Simulation summary

CH3NH2* → CH2NH2* + H* on Ru(10-11) by RPBE//rev-vdW-DF2 (remark: not checked against measurements) -> energy of reaction with all species adsorbed separately -0.04 eV